EuHgGeSe4 (Ama2): theory against experiment

Band gap. Calculations give 1.52 eV with HSE and 0.15 eV with r²SCAN+rVV10. Measurements give 1.97 eV (orthorhombic).

Density. Calculations give 6.54 g/cm³ with r²SCAN+rVV10. Measurements give 6.606 g/cm³ (orthorhombic, calculated from X-ray cell).